DFT-PBEsol gives a neutral N interstitial in BaLaTi2O6 in P4/mmm (30-atom cell, from the pure elements) a formation energy E_f of 2.59 eV. DFT-PBEsol gives an atomically thin sheet of Bi₂Sb₂Se₃Te₃ a conduction band minimum below the vacuum level of 4.92 eV. mBEEF gives the (100) surface of SrCuGaSi2 in I-4m2 (8.5 Å film) an electronic density of states near the Fermi level (within about 0.2 eV) of 0.411 states/eV per atom. MACE-MPA-0 (machine-learned potential) gives tetragonal Fe₅S₄ in No. 87 a shear modulus (VRH average) of 45.52 GPa, a VRH Young's modulus of 114.4 GPa, an elastic stiffness c11 of 107.7 GPa, an elastic stiffness c12 of 56.27 GPa, an elastic stiffness c13 of 57.67 GPa and an elastic stiffness c33 of 154.7 GPa. DFT-r2SCAN gives the (010) orthorhombic Pd₂B surface in No. 58 (12.7 Å thick) an electronic density of states near the Fermi level (within about 0.2 eV) of 0.294 states/eV per atom. optPBE-vdW gives the (10-10) hexagonal Zr₂NiP₂ surface in No. 194 (13.0 Å thick) an electronic density of states near the Fermi level (within about 0.2 eV) of 0.374 states/eV per atom. vdW-DF-cx gives orthorhombic Zr₃Sn in No. 59 an electronic density of states near the Fermi level (within about 0.4 eV) of 0.947 states/eV per atom. MS0 predicts that trigonal NbMoCoAl₉ in No. 149 has an electronic density of states near the Fermi level (within about 0.4 eV) of 0.551 states/eV per atom. mBEEF gives the (010) monoclinic Ga₆P₂As₃Sb surface in No. 8 (6.0 Å thick) (remark: doubtful: it includes the strain energy of another functional's geometry) a surface energy of 0.64 J m⁻². DFT (LDA) predicts that the (110) surface of Cu2ZrS3 in C2/m (10.9 Å film) (remark: doubtful: it includes the strain energy of another functional's geometry) has a surface energy of 0.73 J m⁻². DFT-r2SCAN gives the (111) antifluorite potassium polonide surface (14.3 Å thick) a valence band maximum below the vacuum level of 3.60 eV. SOGGA11 predicts that a sulfur-for-oxygen substitution (site 1 of 3) in tetragonal strontium orthostannate in No. 138 (on 1 of 16 sublattice sites) has a substitution energy E_sub of 2.59 eV. DFT-r2SCAN gives a neutral scandium-on-yttrium antisite defect (site 2 of 4) in monoclinic Y₄ScSe₇ in No. 8 (simulation box of 36 atoms) an average outward movement of the atoms coordinating the defect site of -0.077 angstrom and a maximum host-atom displacement of 0.108 angstrom. AM05 predicts that a palladium-for-ruthenium substitution in tetragonal RuIr₃ in No. 139 (on 1 of 8 sublattice sites) (remark: doubtful: it includes the strain energy of another functional's geometry) has a substitution energy E_sub of 0.46 eV. PET-MAD-S 1.6 (machine-learned potential) gives triclinic MgZn₃Cd₆S₂Te₈ in No. 1 a compression modulus of 43 GPa. PET-OMat-S (machine-learned potential) predicts that a neutral missing barium atom (site 2 of 2) in monoclinic Ba₂SrPbSe₄ in No. 10 (32-atom supercell, referenced to the pure elements) has a formation energy E_f of 5.95 eV. OFR2 gives a (100) slab of Sc₅HfN₄ (film thickness ~13 Å, plane indexed on the ordered lattice, Bi replacing the outermost Sc atoms) a work function of 3.80 eV. PET-OMAD-S (machine-learned potential) predicts that a neutral Sc-on-Ru antisite in Sc4RuRh2Sn in R-3m (32-atom cell, from the pure elements) has a formation energy E_f of 2.03 eV. HSEsol gives monoclinic Hf₃S₂SeTe₃ in No. 8 an electronic density of states near the Fermi level (within about 0.4 eV) of 0.088 states/eV per atom. DFT-HSE06 gives I substituting for S in Sc4PSe2S in P2/m (1 in 4) a substitution energy E_sub of 3.55 eV. DFT-r2SCAN gives the (010) monoclinic Ga₂Al₃As₅ surface in No. 8 (8.0 Å thick) a calculated Eg of 1.44 eV. DFT (LDA) gives a selenium-for-tellurium substitution in a sheet of germanium monotelluride (doped with 25% selenium) (remark: doubtful) a valence band maximum below the vacuum level of 5.40 eV. DFT-r2SCAN gives a neutral germanium-on-platinum antisite defect (5-fold site) in tetragonal La₂Pt₃InGe₄ in No. 115 (simulation box of 30 atoms) an average outward movement of the atoms coordinating the defect site of 0.093 angstrom and a maximum host-atom displacement of 0.213 angstrom. DFT-PBEsol predicts that I substituting for Se (next to 4 Ca) in BaCa2MgSe4 in Cmcm (1 in 16) has a substitution energy E_sub of 0.86 eV.